DFT results

Q: What does r2SCAN+rVV10 give for Cd$_2$OTe [I$\bar{4}$2d]?
A: The volume per atom is 23.4 Å³ per atom.

Task: estimate the PBEsol result for a (110)-oriented surface of OSrY [C2/m] (film 7.8 angstroms in thickness) (remark: doubtful: the cells may differ in a second way, such as a distortion that only some of them made, so their differences needn't come from the stated change).
Answer: surface energy σ 0.64 J/m2

Task: estimate the rVV10 result for an ultrathin sheet of As$_2$GeTe$_4$ [R$\bar{3}$m] (1L).
Answer: VBM depth below vacuum 4.97 eV

Task: estimate the r2SCAN result for neutral Al on the Ni site in AlNiTi$_2$ [I4/mmm] (32-atom host supercell, chemical potentials taken from the elemental phases).
Answer: formation energy E$_f$ 0.75 eV

Q: What does TM give for ordered Ba$_{1.5}$Ca$_{0.5}$AuO$_2$Cl [Pm]?
A: The effective mass of electrons is 0.69 m_0.

Q: What does PBEsol give for AlNO$_2$Zn$_2$ [Cmc2$_1$]?
A: The transverse acoustic velocity v$_T$ in polycrystalline form is 3.509 km s⁻¹ and the θ$_D$ from the mean sound velocity is 522.5 K.

Task: estimate the r2SCAN result for AlLaO$_6$W [P312].
Answer: enthalpy of formation -3.07 eV per atom

Q: What does r2SCAN give for a (10-10) film of Sr2Pt3Zn6 (about 13 Å thick (on the ordered crystal's own axes), with Au for the outermost Pt)?
A: The calculated E$_g$ is 0.00 eV.